formula, space group, system, method, remark, result
cubic diindium trioxide, -, "oxygen–hydrogen complex (Oᵢ–Hᵢ), μ_tot(q = +1) = 0 μB, μ_tot(q = 0) = 1 μB, q = +1 in a metastable atomic configuration", hybrid DFT (HSE06), "a lower electronic state was found; one charge is never the lowest (negative U); one vibration describes it poorly; the host also self-traps holes; from an extrapolated curve; such barriers missed their lab check, and real ones can be far lower", hole capture barrier from Marcus theory (initial charge state 0) 0.16 eV
zinc-blende boron nitride, -, "native boron interstitial, net spin moment: 0 μB for charge +3, 1 μB for charge +2", HISS, "one charge is never the lowest (negative U); one vibration describes it poorly; other motions may carry the capture; from an extrapolated curve; such barriers missed their lab check, and real ones can be far lower", hole capture barrier from Marcus theory (initial charge state +2) 0.08 eV
β-carborundum, -, "gold substituting for silicon, net spin moment: 2 μB for charge +1, 3 μB for charge 0", DD-r2SCAN, "such barriers missed their lab check, and real ones can be far lower", hole capture barrier from Marcus theory (initial charge state 0) 0.22 eV
hafnium(IV) silicate, "I4₁/amd, No. 141", "zinc substituting for hafnium, net spin moment: 2 μB for charge +2, 1 μB for charge +1", hybrid DFT (HSE06), "the same atoms are lower as another defect; from an extrapolated curve; such barriers missed their lab check, and real ones can be far lower", hole capture barrier from Marcus theory (initial charge state +1) 0.23 eV
anatase titanium(IV) oxide, "I4₁/amd, No. 141", "copper substituting for titanium, net spin moment: 2 μB for charge -1, 1 μB for charge -2", HISS, "a lower electronic state was found; such barriers missed their lab check, and real ones can be far lower", Marcus activation energy for electron capture by the defect in charge state -1 0.36 eV
gallium monoarsenide, -, "vacancy–zinc complex (Va(As)–Zn(Ga)), μ_tot(q = +1) = 1 μB, μ_tot(q = 0) = 0 μB, q = 0 in a metastable atomic configuration", HISS, "one charge is never the lowest (negative U); other motions may carry the capture; one vibration describes it poorly; from an extrapolated curve; such barriers missed their lab check, and real ones can be far lower", Marcus activation energy for electron capture by the defect in charge state +1 0.09 eV
beta-gallium sesquioxide, -, "vacancy–sulfur complex (Va(Ga)–S(O)), Ga site: 4-fold O coordination, mean distance 1.84 Å, O site: 3-fold Ga coordination, mean distance 1.87 Å, net moment 0 μB (q = +1) and 1 μB (q = 0)", DFT (r2SCAN), "one charge is never the lowest (negative U); the same atoms are lower as another defect; it has rearranged away from the named sites; the host also self-traps holes; from an extrapolated curve; such barriers missed their lab check, and real ones can be far lower", hole capture barrier from Marcus theory (initial charge state 0) 0.03 eV
cadmium(II) telluride, -, "molybdenum substituting for cadmium, net spin moment: 2 μB for charge +2, 3 μB for charge +1", hybrid DFT (HSE06), "such barriers missed their lab check, and real ones can be far lower", Marcus activation energy for electron capture by the defect in charge state +2 0.36 eV; hole capture barrier from Marcus theory (initial charge state +1) 0.00 eV
C, Fd-3m, "W on C's site, net spin 1 μB at charge -1 and 0 μB at charge -2, in a metastable form at charge -1", DD-r2SCAN, "such barriers missed their lab check, and real ones can be far lower", Marcus activation energy for electron capture by the defect in charge state -1 2.19 eV